DFT results

According to mBEEF, orthorhombic Cu2SnSb [Pmc21] (on the lattice of Au2SnSb) (remark: doubtful) has a D(E) averaged from about 0.4 eV below to about 0.4 eV above E_F of 0.449 states/eV per atom.